DFT results

optB88-vdW predicts that Cu6SbAsSe8 (Amm2) (+1.5% biaxial strain in the (001) plane) has a volume of 23.7 Å³/atom.

WC predicts that ordered In0.75Al0.25P (P-43m) ((001)-plane biaxial strain: -2.4%) has a mean electron mass of 0.13 m_e.